Calculations on LuTiGe [No. 139] (spin polarisation off) with r²SCAN yield a theoretical energy gap of 0.00 eV.

With r²SCAN, we obtain for MgHfN$_2$ [No. 141] a bulk elastic modulus of 206 GPa.

With HSE06, we obtain for CsAu(CN)2 [R-3m] a theoretical energy gap of 4.98 eV.

With PBEsol+DMFT at 600 K, we obtain for KMn4AsSe3 [Amm2] (double counting: following, kelvin: 600) a magnetic-ion share of the DMFT DOS at the gap edge where that share is smaller (0 if gapless or if a wide band sets the gap) of 37 %.

Calculations on VCrB$_3$ [No. 63] with PBE yield a volume per atom of 8.0 Å³/atom.

With r²SCAN, we obtain for dirubidium molybdate [No. 114] an enthalpy of formation of -2.21 eV atom⁻¹. In the lab, Rb2MoO4 (C2/m) shows a formation enthalpy of -1493.7 kJ/mol, or -2.2116 eV/atom.

With r2SCAN+U, we obtain for Mg$_2$Ni$_3$O$_8$ [No. 12] (spin polarisation off) a volume per atom of 10.2 Å³/atom.

Calculations on Li2BaBeAs2 [C2/m] with r²SCAN yield a theoretical density of 3.66 g/cm3 and a cohesion energy of 3.26 eV atom⁻¹.

With r²SCAN, we obtain for NaClF2 [R-3m] a volume per atom of 16.8 Å³/atom.

With r²SCAN, we obtain for magnesium nitride chloride [No. 166] a net magnetization of 0.00 μ_B/atom.

With r²SCAN, we obtain for AcTh$_2$O$_4$N [No. 160] a theoretical density of 9.82 g/cm3, an E$_{compound}$ − E$_{competing}$ phases of 29 meV atom⁻¹ and a cohesion energy of 7.39 eV atom⁻¹.

With HSE06, we obtain for Lu2ZnGeO6 [P21/c] a theoretical minimum direct band gap of 5.29 eV.

Calculations on CaMgFeF6 [P312] with r²SCAN yield an enthalpy of formation of -3.44 eV atom⁻¹.

With HSEsol, we obtain for trisodium phosphide [No. 185] a net magnetization of 0.00 μ_B/atom.

Calculations on Mg$_2$BeN$_2$ [No. 72] with HSEsol yield a theoretical minimum direct band gap of 4.66 eV, a theoretical density of 3.18 g/cm3 and an E$_{compound}$ − E$_{competing}$ phases of 154 meV atom⁻¹.

Calculations on Sc$_2$Rh$_3$Ge [No. 194] with r²SCAN yield a net magnetization of 0.00 μ_B/atom.